Calculated properties

When KTa0.5Nb0.5O3/K0.5Ag0.5TaO3 on SrTiO3(001) is calculated with a dielectric-dependent hybrid + spin-orbit coupling, the hole barrier from the first layer into the second is -0.356 eV, the calculated first layer's gap is 3.378 eV and the calculated second layer's gap is 3.496 eV. We ran r2SCAN+rVV10 on SnS2/HfNCl bilayer and found that its binding energy is 12.60 meV/Å², its spacing is 3.374 Å and its interface dipole is 0.056 eV. We ran DFT (r2SCAN) on SrGe on 3C-SiC(110) and found that its interface energy is 1.63 J/m². When the AlxGa1−xAs (x = 0.125)/GaAs heterojunction, (001) orientation, at the in-plane lattice constant of GaAs is calculated with HSE06 + spin-orbit coupling, the electron barrier from the first layer into the second is -0.062 eV, the hole barrier from the first layer into the second is -0.073 eV, the calculated first layer's gap is 1.439 eV and the calculated second layer's gap is 1.304 eV. When tetragonal MnIr(112) deposited on cubic MgPd(110) is calculated with r2SCAN+rVV10, the work of separation is 3.02 J/m², the shortest distance across is 2.54 Å and the contact potential is 0.11 eV. When I4/mcm Fe2B(211) on Pmc21 AlInN2(010) [wurtzite (10-10)] is calculated with r2SCAN+rVV10 with HSE06 band edges (remark: this method failed a lab check: a barrier's change between two metals on one substrate), the electron barrier is 0.57 eV and the hole barrier is 1.95 eV. We ran DFT (r2SCAN) on the NbGa3/AlN(000-1) interface and found that its interface energy is 1.86 J/m². We ran r2SCAN+rVV10 with HSE06 band edges on MoSi2(110)/ML ZrSe2 (remark: this method failed a lab check: a barrier's change between two contacts, against spectra) and found that its electron barrier is 0.304 eV and its hole barrier is 0.739 eV. We ran r2SCAN with HSE06 band edges on the NiSi2/Si(100) interface (remark: this method failed its lab check) and found that its electron barrier is 0.27 eV and its hole barrier is 0.85 eV. When NiSi2 on Si is measured, the Schottky barrier for electrons is 0.64 eV (film, (111) face, 298 K, epitaxial NiSi2, lower-barrier one of two variants rotated 180° (type A/B), I-V) and the Schottky barrier for holes is 0.45 eV ((111) face, type-A interface, laterally homogeneous, I/V). When the AlxGa1−xN (x = 0.625)/GaN heterojunction, (0001) orientation, at the in-plane lattice constant of GaN is calculated with HSE06 + spin-orbit coupling, the electron barrier from the first layer into the second is -0.726 eV, the calculated first layer's gap is 4.310 eV and the calculated second layer's gap is 3.223 eV. When P63/mmc TaS2(0001) on Fm-3m BaSe(100) is calculated with r2SCAN+rVV10 with HSE06 band edges (remark: this method failed a lab check: a barrier's change between two metals on one substrate), the electron barrier is 2.43 eV and the hole barrier is 0.24 eV. When TiC(100)/ML GaTe is calculated with r2SCAN+rVV10 with HSE06 band edges (remark: this method failed a lab check: a barrier's change between two contacts, against spectra), the electron barrier is 0.926 eV and the hole barrier is 1.197 eV. When tetragonal Sr3Ti2O7(001) deposited on rhombohedral MoS2(0001) is calculated with r2SCAN+rVV10 with HSE06 band edges, the valence offset (film less substrate) is 0.36 eV and the conduction offset (film less substrate) is 2.41 eV. We ran r2SCAN+rVV10 on P63/mmc Dy(0001) on I4/mcm Co2B(110) and found that its work of separation is 4.42 J/m², its shortest distance across is 2.54 Å and its contact potential is -1.42 eV. We ran r2SCAN+rVV10 with HSE06 band edges on P-6m2 MoP(0001) on Cmc21 SrBi2Ta2O9(110) (remark: this method failed a lab check: a barrier's change between two metals on one substrate) and found that its electron barrier is 0.94 eV and its hole barrier is 2.79 eV. We ran DFT (r2SCAN) on Mg2Y on GaN(0001) and found that its interface energy is -0.70 J/m². We ran r2SCAN+rVV10 with HSE06 band edges on scheelite-type CaZnF4(001) deposited on tetragonal Si3Ge(110) [diamond structure (100)] and found that its valence offset (film less substrate) is -6.31 eV and its conduction offset (film less substrate) is 0.69 eV. We ran r2SCAN+rVV10 on cubic NiAl(110) deposited on monoclinic Ga2O3(100) and found that its shortest distance across is 1.94 Å and its interface dipole is 0.86 eV. We ran r2SCAN+rVV10 with HSE06 band edges on a δ-TaNi3(010) contact to tetragonal NaMgAs(001) (remark: this method failed a lab check: a barrier's change between two metals on one substrate) and found that its electron barrier is 0.46 eV and its hole barrier is 1.29 eV. When tetragonal ZnSnP2(101) deposited on tetragonal ZnSiAs2(101), fit 2 is calculated with r2SCAN+rVV10, the work of separation is 1.95 J/m², the shortest distance across is 2.26 Å and the interface dipole is 0.03 eV. We ran DFT (r2SCAN) on the LaRh2/Si(110) interface and found that its interface energy is -0.83 J/m². When the β-AlxIn1−xGaO3 (x = 0.75)/β-Al1.25In0.25Ga0.5O3 heterojunction, (001) orientation, at the in-plane lattice constant of β-Ga2O3 is calculated with a dielectric-dependent hybrid + spin-orbit coupling (remark: this method failed a lab check: barrier for holes), the hole barrier from the first layer into the second is 0.224 eV. We ran hybrid DFT (HSE06) on Ge in place of Si at the interface of WSi2(110) on Si(111) (1.95×10¹⁴ per cm²) (remark: the contact is strongly strained; an idealized interface; the same calculation in r2SCAN failed its lab check) and found that its segregation energy (from the interior of Si) is -0.04 eV, its segregation energy (from the interior of WSi2) is -0.87 eV and its partition energy (inside WSi2 less inside Si) is 0.83 eV. We ran DFT (r2SCAN) on the CuSe2/6H-SiC(0001) interface and found that its interface energy is 1.15 J/m².